We ran r2SCAN+SOC on a neutral missing Sb atom (VSb) in CuSbSe in Pnma, No. 62 (24-atom cell, from the pure elements) (remark: doubtful: it includes the strain energy of another functional's geometry) and found that its E_f is 1.16 eV. When a neutral missing S atom (VS) (site 3 of 8) in Pt2Sn3S8Se2 in P3m1, No. 156 (60-atom cell, from the pure elements) is calculated with HSE06+D3(BJ) (remark: doubtful: it includes the strain energy of another functional's geometry), the E_f is 2.32 eV.